Calculated properties

interstitial H near the interface of amorphous HfO2 on amorphous SiO2, 0.5 Å into the amorphous SiO2 from interface 2, bonded to 1 O at charge +1, bonded to 1 Si at charge -1 by DFT-HSE06 (remark: one site in one model; a metastable level; the H stays a proton, with its electrons on the stack's own atoms; this method missed its lab check; includes rebonding) → vertical transition level relative to the a-HfO2 valence band maximum, q = 0 → -1 5.68 eV, reorganisation energy released in charge state -1 after vertical charge transition from 0 3.13 eV, mass-weighted distortion ΔQ (0/-1) 16.5 amu^½ Å